Simulation summary

Br1 Cl2 Cr1 K1 (P4/mmm) by r2SCAN+U+rVV10 => plasma frequency 2.35 eV, rms Fermi velocity ⟨v_F²⟩^(1/2) 5.68 ×10⁵ m/s, bulk resistivity × electron mean free path 52.9 ×10⁻¹⁶ Ω m², lowest free-carrier plasma energy 2.32 eV, ħω_p (max) 2.41 eV, ρ$_{0λ}$ along the best axis 51.9 ×10⁻¹⁶ Ω m²
Ba1 Tl4 (C2/m) by r2SCAN meta-GGA => plasma frequency 3.25 eV, rms Fermi velocity ⟨v_F²⟩^(1/2) 5.54 ×10⁵ m/s, bulk resistivity × electron mean free path 27.6 ×10⁻¹⁶ Ω m², lowest free-carrier plasma energy 2.71 eV, ħω_p (max) 3.71 eV, ρ$_{0λ}$ along the best axis 21.5 ×10⁻¹⁶ Ω m²
SrCaAgGe (F-43m) by r2SCAN meta-GGA => plasma frequency 3.89 eV, rms Fermi velocity ⟨v_F²⟩^(1/2) 4.84 ×10⁵ m/s, bulk resistivity × electron mean free path 19.6 ×10⁻¹⁶ Ω m²
In1 Ti3 (Pm$\bar{3}$n) by r2SCAN meta-GGA => plasma frequency 1.98 eV, rms Fermi velocity ⟨v_F²⟩^(1/2) 1.53 ×10⁵ m/s, bulk resistivity × electron mean free path 21.4 ×10⁻¹⁶ Ω m²
Y6RuIn2 (Pmm2) by r2SCAN meta-GGA => plasma frequency 2.20 eV, rms Fermi velocity ⟨v_F²⟩^(1/2) 2.27 ×10⁵ m/s, bulk resistivity × electron mean free path 27.8 ×10⁻¹⁶ Ω m², lowest free-carrier plasma energy 1.08 eV, ħω_p (max) 3.48 eV, ρ$_{0λ}$ along the best axis 12.5 ×10⁻¹⁶ Ω m²
S1 Te1 Zr1 (C2/m) by r2SCAN+rVV10 => plasma frequency 0.43 eV, rms Fermi velocity ⟨v_F²⟩^(1/2) 2.33 ×10⁵ m/s, bulk resistivity × electron mean free path 737 ×10⁻¹⁶ Ω m², lowest free-carrier plasma energy 0.16 eV, ħω_p (max) 0.55 eV, ρ$_{0λ}$ along the best axis 512 ×10⁻¹⁶ Ω m²
Gd1 Mg1 (P4/mmm) by r2SCAN meta-GGA => plasma frequency 2.38 eV, rms Fermi velocity ⟨v_F²⟩^(1/2) 2.99 ×10⁵ m/s, bulk resistivity × electron mean free path 27.5 ×10⁻¹⁶ Ω m², lowest free-carrier plasma energy 2.32 eV, ħω_p (max) 2.41 eV, ρ$_{0λ}$ along the best axis 26.5 ×10⁻¹⁶ Ω m²
N4 Sc5 Zr1 (C2/m) by r2SCAN meta-GGA => plasma frequency 2.70 eV, rms Fermi velocity ⟨v_F²⟩^(1/2) 3.62 ×10⁵ m/s, bulk resistivity × electron mean free path 25.9 ×10⁻¹⁶ Ω m², lowest free-carrier plasma energy 1.83 eV, ħω_p (max) 3.64 eV, ρ$_{0λ}$ along the best axis 14.6 ×10⁻¹⁶ Ω m²
Cr2 V5 W5 (C2/m) by r2SCAN meta-GGA => plasma frequency 5.36 eV, rms Fermi velocity ⟨v_F²⟩^(1/2) 5.01 ×10⁵ m/s, bulk resistivity × electron mean free path 9.27 ×10⁻¹⁶ Ω m², lowest free-carrier plasma energy 4.88 eV, ħω_p (max) 5.83 eV, ρ$_{0λ}$ along the best axis 7.87 ×10⁻¹⁶ Ω m²
Al1 V4 W1 (Cmmm) by r2SCAN meta-GGA => plasma frequency 2.51 eV, rms Fermi velocity ⟨v_F²⟩^(1/2) 1.91 ×10⁵ m/s, bulk resistivity × electron mean free path 16.6 ×10⁻¹⁶ Ω m², lowest free-carrier plasma energy 2.22 eV, ħω_p (max) 2.97 eV, ρ$_{0λ}$ along the best axis 13.2 ×10⁻¹⁶ Ω m²
Au1 Pd8 (I4/mmm) by r2SCAN meta-GGA => plasma frequency 5.90 eV, rms Fermi velocity ⟨v_F²⟩^(1/2) 3.55 ×10⁵ m/s, bulk resistivity × electron mean free path 6.92 ×10⁻¹⁶ Ω m², lowest free-carrier plasma energy 5.90 eV, ħω_p (max) 5.91 eV, ρ$_{0λ}$ along the best axis 6.80 ×10⁻¹⁶ Ω m²
Fe1 Pt9 Sc2 (P4/mmm) by r2SCAN meta-GGA => plasma frequency 4.11 eV, rms Fermi velocity ⟨v_F²⟩^(1/2) 4.00 ×10⁵ m/s, bulk resistivity × electron mean free path 12.9 ×10⁻¹⁶ Ω m², lowest free-carrier plasma energy 3.52 eV, ħω_p (max) 4.38 eV, ρ$_{0λ}$ along the best axis 11.4 ×10⁻¹⁶ Ω m²
Sr6CuAg2 (C2/m) by r2SCAN meta-GGA => plasma frequency 2.76 eV, rms Fermi velocity ⟨v_F²⟩^(1/2) 4.16 ×10⁵ m/s, bulk resistivity × electron mean free path 28.5 ×10⁻¹⁶ Ω m², lowest free-carrier plasma energy 2.60 eV, ħω_p (max) 3.00 eV, ρ$_{0λ}$ along the best axis 24.6 ×10⁻¹⁶ Ω m²
Au3 In8 Sr3 (C2/m) by r2SCAN meta-GGA => plasma frequency 3.64 eV, rms Fermi velocity ⟨v_F²⟩^(1/2) 6.37 ×10⁵ m/s, bulk resistivity × electron mean free path 24.7 ×10⁻¹⁶ Ω m², lowest free-carrier plasma energy 3.14 eV, ħω_p (max) 4.41 eV, ρ$_{0λ}$ along the best axis 17.4 ×10⁻¹⁶ Ω m²
Mg1 Rh5 V4 (P4/mmm) by r2SCAN meta-GGA => plasma frequency 4.51 eV, rms Fermi velocity ⟨v_F²⟩^(1/2) 3.75 ×10⁵ m/s, bulk resistivity × electron mean free path 9.78 ×10⁻¹⁶ Ω m², lowest free-carrier plasma energy 3.45 eV, ħω_p (max) 4.95 eV, ρ$_{0λ}$ along the best axis 8.36 ×10⁻¹⁶ Ω m²
Se3 V2 (P$\bar{1}$) by r2SCAN meta-GGA => plasma frequency 0.70 eV, rms Fermi velocity ⟨v_F²⟩^(1/2) 1.37 ×10⁵ m/s, bulk resistivity × electron mean free path 159 ×10⁻¹⁶ Ω m², lowest free-carrier plasma energy 0.46 eV, ħω_p (max) 0.84 eV, ρ$_{0λ}$ along the best axis 119 ×10⁻¹⁶ Ω m²
B4 Mg1 Mo1 (P6/mmm) by r2SCAN meta-GGA => plasma frequency 5.01 eV, rms Fermi velocity ⟨v_F²⟩^(1/2) 7.41 ×10⁵ m/s, bulk resistivity × electron mean free path 14.7 ×10⁻¹⁶ Ω m², lowest free-carrier plasma energy 3.27 eV, ħω_p (max) 5.68 eV, ρ$_{0λ}$ along the best axis 11.5 ×10⁻¹⁶ Ω m²
WRh4Pt4 (I4/mmm) by r2SCAN meta-GGA => plasma frequency 5.57 eV, rms Fermi velocity ⟨v_F²⟩^(1/2) 4.33 ×10⁵ m/s, bulk resistivity × electron mean free path 7.43 ×10⁻¹⁶ Ω m², lowest free-carrier plasma energy 5.45 eV, ħω_p (max) 5.80 eV, ρ$_{0λ}$ along the best axis 6.67 ×10⁻¹⁶ Ω m²
As2 La1 (I4$_1$/amd) by r2SCAN meta-GGA => plasma frequency 4.69 eV, rms Fermi velocity ⟨v_F²⟩^(1/2) 8.30 ×10⁵ m/s, bulk resistivity × electron mean free path 19.8 ×10⁻¹⁶ Ω m², lowest free-carrier plasma energy 1.17 eV, ħω_p (max) 5.68 eV, ρ$_{0λ}$ along the best axis 13.6 ×10⁻¹⁶ Ω m²
Mo6 Ti2 V1 (C2/m) by r2SCAN meta-GGA => plasma frequency 4.71 eV, rms Fermi velocity ⟨v_F²⟩^(1/2) 4.20 ×10⁵ m/s, bulk resistivity × electron mean free path 10.5 ×10⁻¹⁶ Ω m², lowest free-carrier plasma energy 4.27 eV, ħω_p (max) 5.01 eV, ρ$_{0λ}$ along the best axis 9.18 ×10⁻¹⁶ Ω m²
As1 In1 Ni2 (Pbcm) by r2SCAN meta-GGA => plasma frequency 4.46 eV, rms Fermi velocity ⟨v_F²⟩^(1/2) 4.48 ×10⁵ m/s, bulk resistivity × electron mean free path 12.6 ×10⁻¹⁶ Ω m², lowest free-carrier plasma energy 4.09 eV, ħω_p (max) 5.07 eV, ρ$_{0λ}$ along the best axis 9.79 ×10⁻¹⁶ Ω m²
Fe5 Ir1 Ni2 (I4/mmm) by r2SCAN meta-GGA => plasma frequency 5.32 eV, rms Fermi velocity ⟨v_F²⟩^(1/2) 4.19 ×10⁵ m/s, bulk resistivity × electron mean free path 10.1 ×10⁻¹⁶ Ω m², lowest free-carrier plasma energy 5.18 eV, ħω_p (max) 5.60 eV, ρ$_{0λ}$ along the best axis 9.97 ×10⁻¹⁶ Ω m²
Cu2FeTi3S8 (R-3m) by r2SCAN meta-GGA => plasma frequency 1.39 eV, rms Fermi velocity ⟨v_F²⟩^(1/2) 1.75 ×10⁵ m/s, bulk resistivity × electron mean free path 47.3 ×10⁻¹⁶ Ω m², lowest free-carrier plasma energy 1.39 eV, ħω_p (max) 1.41 eV, ρ$_{0λ}$ along the best axis 43.3 ×10⁻¹⁶ Ω m²
Cu1 Si4 Zr4 (C2/m) by r2SCAN meta-GGA => plasma frequency 3.15 eV, rms Fermi velocity ⟨v_F²⟩^(1/2) 4.28 ×10⁵ m/s, bulk resistivity × electron mean free path 22.2 ×10⁻¹⁶ Ω m², lowest free-carrier plasma energy 3.05 eV, ħω_p (max) 3.34 eV, ρ$_{0λ}$ along the best axis 19.6 ×10⁻¹⁶ Ω m²